Computed values

formula & system & theory & remark & reaction threshold energy from thermochemistry at 0 K [eV] \\
\hline
gas-phase dissociative electron attachment e⁻ + MoMe(CO) → Mo(CO)⁻ + CH3 & - & CCSD(T)//ωB97X-D3(BJ) & not checked against measurements; a ground state's spin is unsure & 1.62 \\
dissociative attachment of a free electron to MnH(CO) (gas phase, products Mn(CO)⁻ and H) & - & PBE0-D3(BJ)//ωB97X-D3(BJ) & not checked against measurements & 2.05 \\
process e⁻ + VO(NH$_{2}$)$_{3}$ → VO(NH$_{2}$)$_{2}$⁻ + NH$_{2}$ (DEA, gas phase) & - & PBE0-D3(BJ)//ωB97X-D3(BJ) & not checked against measurements & 2.15 \\
gas-phase dissociative electron attachment e⁻ + 1-C6H12 → CH2CHCH2CH2CH2⁻ + CH3 & parent molecule: 1-hexene & B2GP-PLYP-D3(BJ)//ωB97X-D3(BJ) & not checked against measurements & 3.65 \\